RuNi₄ (Immm) by PET-OMat-S (machine-learned potential) (remark: without LO-TO splitting) -> highest phonon wavenumber at q = 0 (without LO–TO splitting) 263 cm⁻¹
RuCu₃Ni₅ (I4̄m2) by DFT-PBEsol -> net spin moment 0.42 μB/atom
AgAu₂AsS₄ (Pmn2₁) by DFT-r2SCAN (remark: doubtful) -> m_h* (harmonic average over directions) 0.754 m0
ZrRuSi (Pnma) by PET-OMat-S (machine-learned potential) -> E_f -0.92 eV per atom